Formula, Case, Theory, Remark, Thermodynamic charge-state transition energy (+1/-1) from the valence band top of In0.5Ga0.5As [eV]
"near-interface As dangling bond back-bonded to one Al, one Ga and one In in Al2O3/As-terminated In0.5Ga0.5As(001)", "0.8 Å into the In0.5Ga0.5As from interface 2, the lower As-terminated (001) face of In0.5Ga0.5As against Al2O3", TASK, one site in one model; the defect moves or rebonds away from this site; the same calculation in HSE06 failed its lab check on Si and SiC, 0.10